DFT results

compound  space group  case  theory  result
HgGa₄Sb₄Te  R3m  uniaxial strain ∥ [112̄0]: -1%  DFT (PBEsol)  volume 29.5 Å^3/atom
NaZr₂SbTe₂  R3̄m  -  BEEF-vdW  density of states within about 0.2 eV of the Fermi energy 0.395 states/eV per atom